o-hafnium oxide [Pca21, orthorhombic], Sc atom occupying a Hf lattice site (Sc_Hf), with the pure elements as reservoirs; rev-vdW-DF2 with HSE06 band edges (remark: not checked against measurements); formation energy with Fermi level in mid gap 0.47 eV; most stable charge with Fermi level in mid gap -1 e
acetic acid adsorbed on bare β-Mo2N(001), coverage 0.69 per nm², intact; r2SCAN+rVV10 (remark: this method missed its lab check; the surface is metastable, as it has a lower form); adsorption energy (negative if bound) -1.94 eV
gas-phase reaction LaCp2(tBu) → LaCp2 + tBu; ωB97M(2)//PBE0-D3(BJ) (remark: not checked against measurements); bond dissociation enthalpy at 298 K 232.5 kJ/mol
Si(100)-(2×1):Cl with one Cl on each dimer atom, etch step (*Ge)SiCl3 + Cl2(g) → *GeCl + SiCl4(g) (Cl2 breaking the last Si-Ge back bond; once the site has reacted with 2 Cl2; Ge in place of two of the site's Si neighbours), 1.18 nm² cell; r2SCAN+rVV10 (remark: includes the strain of a crowded layer); length of the new Ge-Cl bond in the product 2.20 Å
*Al(CH3)3 + *TiBr4 → *Al(CH3)3Br + *TiBr3 on Al-terminated Al3Ti(110); r2SCAN+rVV10//rev-vdW-DF2 (remark: the same calculation in rev-vdW-DF2 missed its lab check; may include the slab's own magnetism; the program warned about an electronic state); activation barrier from the separately adsorbed reactants 1.27 eV
amorphous Al2O3 with 7.2 OH/nm², inhibitor layer of phenol (bound by phenol + OH* → C6H5O* + H2O), 1.11 nm² cell, 0.9 molecules per nm²; r2SCAN+rVV10 (remark: one patch of a glass that a learned potential made; the slab has a lower form); highest occupied level of the slab (relative to vacuum) -5.61 eV; lowest unoccupied level of the slab (relative to vacuum) -2.36 eV
amorphous multicomponent oxide with In, Ga and Zn cations in a mole ratio of 1:3:6, In atom (bonded to 5 O; 3.93 Å from the defect) at an O vacancy (charge 0; the missing O was bonded to 1 Ga and 2 Zn; nearest metals Zn at 1.6 Å, Ga at 1.6 Å, Zn at 2.2 Å, Zn at 2.6 Å and Ga at 3.3 Å); HSE06 on r2SCAN geometries (remark: such values missed their lab check, which had only other elements; a learned potential made the glass); quadrupole coupling C_Q of ¹¹⁵In 158 MHz
bare (111)-oriented copper surface, surface Cu atom (bonded to 9 Cu, and to O of the adsorbate; 0.1 Å above the adsorbate-free surface's top heavy atom; one of 2 alike) beside intact adsorbed NO2, coverage 1.14 per nm²; PBEsol ΔSCF on r2SCAN+rVV10 geometries; core-level Cu 2p3/2 binding energy (from the Fermi level, calibrated to one measured line) 932.55 eV; core-level Cu 2p3/2 binding-energy shift (relative to the substrate's own line) -0.26 eV
ZnO (space group P63mc) doped with 2.6×10²¹ cm⁻³ Br (6.25% of the O sublattice), periodic array of neutral dopants, at the undoped r2SCAN lattice, no spin-orbit coupling; LAK on r2SCAN geometries (remark: the same calculation in HSE06 missed its lab check; the Fermi level is uncertain); Fermi level above the valence band edge 3.113 eV; rise of the absorption edge 1.876 eV
InGaZnO4 (IGZO) [P2/m, monoclinic], vacant In site (Va_In), Ga and Zn ordered in rows, charge 0, spin 1/2, on the In site with 6 O at a mean 2.19 Å, about C1 symmetry; r2SCAN on HSE06 geometries (remark: the state is in doubt); net spin on all the Ga atoms 0.00 electrons; net spin on all the In atoms 0.00 electrons; net spin on all the O atoms 1.00 electrons; net spin on all the Zn atoms 0.00 electrons
a vacancy of Se beside a vacancy of Se in the same plane in free-standing monolayer SnSe (puckered); dielectric-dependent range-separated hybrid r2SCAN (remark: such values missed their lab check); transition level above valence band (+1/0) 0.78 eV; transition level below conduction band (+1/0) 1.41 eV; transition level relative to the vacuum level (+1/0) -4.30 eV
SiMe3(NEt2) adsorbed on α-cristobalite SiO2(101) with 4.9 single silanols per nm², coverage 0.61 per nm², intact; rev-vdW-DF2//r2SCAN+rVV10 (remark: the same calculation in r2SCAN+rVV10 missed its lab check); adsorption energy (negative if bound) -0.93 eV
α-arsenic telluride [C2/m, monoclinic], W atom occupying an As lattice site (W_As), on the 4i site with 6 Te neighbours at a mean 2.87 Å; r2SCAN+rVV10 (remark: this charge state isn't settled); Bader charge of the W atom (defect charge +3) 0.97 e; Bader charge of the W atom (defect charge +2) 0.94 e; Bader charge of the W atom (defect charge +1) 0.91 e; Bader charge of the W atom (defect charge -1) 0.84 e
step in which adsorbed CHCHCHCHCHO and adsorbed O react to give adsorbed CHCHCCHCHO and adsorbed OH on Ru(0001); RPBE//rev-vdW-DF2; activation barrier from the separately adsorbed reactants 1.49 eV
TiC (titanium carbide) [Fm-3m, cubic], (110)-oriented surface, 15.3 Å slab, with a stepped cut in a cell of 4.33 × 6.12 Å, for the C atom 1.37 Å below the outermost atom; r2SCAN meta-GGA; Bader charge -1.68 e; shortest C-Ti distance 1.984 Å
free pair of neutral arsenic and rhenium atoms, lowest electronic state found, head-on collision, by centre-of-mass energy; scalar-relativistic ωB97M-V (remark: not checked against measurements); distance of closest approach (at 1000 eV) 0.671 Å; distance of closest approach (at 3000 eV) 0.4965 Å
Co substituting for Si at the coincidence interface of Si-terminated CoSi2(111) with two sheets of graphene, most stable site, one antisite atom per 1.10 nm², matched at 3:7 surface cells, rotated by 10.9°, graphene strained by 0.1% and 0.1%; r2SCAN+rVV10 (remark: an idealized interface, with no sites tried inside the graphene); shortest Co-Si distance from the antisite atom 2.38 Å; shortest Co-Co distance from the antisite atom 2.56 Å; Bader charge of the Co antisite atom -0.18 e; Hirshfeld magnetic moment of the Co antisite atom 0.00 μB; Voronoi volume of the Co antisite atom 10.7 Å³
unsupported (110) thin film of fluorite-structured CeO2 (Fm-3m) with 8 cation layers, with 2 × (O replaced by 2 F) on each face per 42 Å² cell; one-shot HSE06 on r2SCAN+rVV10 orbitals and geometries (remark: not checked against measurements); surface energy (mean of both faces, relative to the crystal and free HF and H2O at 0 K) -0.39 J/m2; energy relative to the bulk cubic (fluorite, Fm-3m) phase and free HF and H2O at 0 K -127.2 meV per cation; energy change from the bare film (per O replaced by 2 F, taking up HF and giving off H2O, negative if favorable) -2.020 eV; change in ionisation energy from the bare film (from the bulk band edge, mean of both faces) 3.94 eV
bixbyite indium oxide [Ia-3, cubic], O–Sn complex (O_i–Sn_In), charge -1, on the In site with 6 O at 2.13 to 2.23 Å, atom: O with 1 Sn at 2.06 Å, 3 In at 2.15 to 2.31 Å and 6 O at 2.49 to 2.65 Å, part of the defect; r2SCAN ΔSCF (remark: such values missed their lab check); core-level O 1s binding-energy shift (relative to the perfect crystal) -1.43 eV; initial-state part of the O 1s shift (relative to the perfect crystal) -1.51 eV; final-state (screening) part of the O 1s shift (relative to the perfect crystal) 0.08 eV
gaseous IrH, name: iridium monohydride; binary-encounter-Bethe (BEB) theory on Hartree-Fock orbitals with an ωB97M-V threshold (remark: not checked against measurements; Hartree-Fock's electronic state may differ from DFT's); total electron-impact ionization cross section at 10 eV 0.197 Å²; total electron-impact ionization cross section at 12 eV 0.889 Å²; total electron-impact ionization cross section at 15 eV 2.23 Å²; total electron-impact ionization cross section at 20 eV 4.03 Å²; total electron-impact ionization cross section at 30 eV 6.06 Å²; total electron-impact ionization cross section at 50 eV 7.36 Å²
surface decomposition of SiI2N(CH3)2* to SiIN(CH3)2* + I* on the Si termination of tetragonal-phase WSi2(112); rev-vdW-DF2; Si-I distance in the transition state (breaking bond) 2.70 Å; magnitude of the transition state's imaginary frequency (rigid slab) 9 cm-1; net Bader charge on the adsorbate in the transition state -0.46 e; zero-point correction to the forward barrier -0.01 eV
gas-phase ion-pair formation e⁻ + nPrSH → CH2CH2SH⁺ (rearranged) + CH3⁻ + e⁻, parent molecule: 1-propanethiol; PBE0-D3(BJ)//ωB97X-D3(BJ) (remark: not checked against measurements); thermochemical threshold energy at 0 K 10.42 eV
tetragonal (P42/nmc) ZrO2, clamped to the polar phase's (101) plane at +3% biaxial strain, in its own lowest orientation; HSE06 on r2SCAN+rVV10 geometries (remark: not checked against measurements; the tetragonal cell is distorted, and is tetragonal only on average); calculated band gap 5.68 eV
the reaction Co(acac)3(g) + 2 SiHCl3(g) + 13/2 H2(g) → CoSi2(s) + 2 CH2CO(g) + 5 C2H4(g) + CO(g) + 6 HCl(g) + 3 H2O(g), acac: acetylacetonate; rev-vdW-DF2 (remark: this method missed its lab check, putting depositions too far uphill); electronic reaction energy 9.33 eV; reaction free energy with each gas at 1 bar (200 °C) 3.01 eV; reaction free energy with each gas at 1 bar (300 °C) 1.70 eV; reaction free energy with each gas at 1 bar (400 °C) 0.41 eV